## Al-terminated P6/mmm Zr4Al3(0001) with a flat, clean surface, primitive surface cell
r2SCAN + Boltzmann transport results
remark: this method missed its lab check on pure metals
fraction of drift momentum lost in surface scattering, 1 - p (0 if specular): 0.180
thickness-normalized surface resistivity contribution, Δρ·t per surface, thick film: 4.98 μΩ cm nm
complement of the specularity parameter, 1 - p, before structural relaxation (0 for specular scattering): 0.082
surface-scattering contribution to the resistivity–thickness product per surface, thick-film limit, for fully diffuse scattering (p = 0): 27.67 μΩ cm nm

## fcc Cu(111) with one substitutional Al atom per cell in its top layer, surface cell area 89 Å²
LAK + Boltzmann transport results
remark: the same calculation in r2SCAN missed its lab check
fraction of drift momentum lost in surface scattering, 1 - p (0 if specular): 0.325
thickness-normalized surface resistivity contribution, Δρ·t per surface, thick film: 3.81 μΩ cm nm
diffuse scattering cross section per defect: 10.8 Å²
Δ(ρd) at 1 defect/nm², relative to the clean surface: 1.26 μΩ cm nm

## D513 Cu2Al3(11-20) with one adsorbed Cl atom per cell, surface cell area 142 Å²
r2SCAN + Boltzmann transport results
remark: this method missed its lab check on pure metals; a wider cell would probably scatter more
fraction of drift momentum lost in surface scattering, 1 - p (0 if specular): 0.425
dρ/d(1/t) per surface in the thick-film limit, averaged over transport directions: 12.09 μΩ cm nm
resistivity increase due to surface scattering times film thickness, per surface, for thick films carrying current along [0001]: 15.79 μΩ cm nm
resistivity increase due to surface scattering times film thickness, per surface, for thick films carrying current along [11̄00]: 8.34 μΩ cm nm
diffuse scattering cross section per defect: 16.9 Å²
Δ(ρd) at 1 defect/nm², relative to the clean surface: 4.81 μΩ cm nm

## (111)-oriented fluorite-phase CoSi₂, terminated by Si, with fluorine deposited at random positions (8.2 at./nm²) and annealed, slab cut with its surface layer 0.77 Å above the adjacent (Co) layer, cell cross section 147 Å², mean of 2 samples
PBEsol + Boltzmann transport results
remark: the same calculation in r2SCAN missed its lab check on pure metals
fraction of drift momentum lost in surface scattering, 1 - p (0 if specular): 0.648
thickness-normalized surface resistivity contribution, Δρ·t per surface, thick film: 12.04 μΩ cm nm

## hcp Ru(112̄0) with 7.5 nm⁻² of F, randomly deposited and then annealed, 2-sample average, 80 Å² lateral cell
LAK + Boltzmann transport results
remark: the same calculation in r2SCAN missed its lab check
fraction of drift momentum lost in surface scattering, 1 - p (0 if specular): 0.768
dρ/d(1/t) per surface in the thick-film limit, averaged over transport directions: 5.90 μΩ cm nm
resistivity increase due to surface scattering times film thickness, per surface, for thick films carrying current along [0001]: 3.18 μΩ cm nm
resistivity increase due to surface scattering times film thickness, per surface, for thick films carrying current along [11̄00]: 8.62 μΩ cm nm

## nickel-terminated CsCl-type NiAl(210) with an atomically flat, uncontaminated surface, (1×1) surface cell
r2SCAN + Boltzmann transport results
remark: this method missed its lab check on pure metals
fraction of drift momentum lost in surface scattering, 1 - p (0 if specular): 0.741
dρ/d(1/t) per surface in the thick-film limit, averaged over transport directions: 9.67 μΩ cm nm
resistivity increase due to surface scattering times film thickness, per surface, for thick films carrying current along [001]: 8.11 μΩ cm nm
resistivity increase due to surface scattering times film thickness, per surface, for thick films carrying current along [12̄0]: 11.24 μΩ cm nm
complement of the specularity parameter, 1 - p, before structural relaxation (0 for specular scattering): 0.737
surface-scattering contribution to the resistivity–thickness product per surface, thick-film limit, for fully diffuse scattering (p = 0): 13.06 μΩ cm nm

## Si-terminated fluorite CoSi2(111) under a thin melt-quenched Al2O3 layer, 51 at./nm² overlayer, 2-sample average, terminating plane 0.77 Å above the next (Co) plane as cut, in-plane cell area 147 Å²
r2SCAN + Boltzmann transport results
remark: this method missed its lab check on pure metals; a learned potential made the layer
fraction of drift momentum lost in surface scattering, 1 - p (0 if specular): 0.828
thickness-normalized surface resistivity contribution, Δρ·t per surface, thick film: 15.63 μΩ cm nm

## atomically smooth, adsorbate-free IrAl(110) with the CsCl structure, surface cell area 101 Å²
r2SCAN + Boltzmann transport results
remark: this method missed its lab check on pure metals
fraction of drift momentum lost in surface scattering, 1 - p (0 if specular): 0.248
dρ/d(1/t) per surface in the thick-film limit, averaged over transport directions: 10.79 μΩ cm nm
resistivity increase due to surface scattering times film thickness, per surface, for thick films carrying current along [001]: 1.54 μΩ cm nm
resistivity increase due to surface scattering times film thickness, per surface, for thick films carrying current along [11̄0]: 19.76 μΩ cm nm
complement of the specularity parameter, 1 - p, before structural relaxation (0 for specular scattering): 0.254
surface-scattering contribution to the resistivity–thickness product per surface, thick-film limit, for fully diffuse scattering (p = 0): 43.45 μΩ cm nm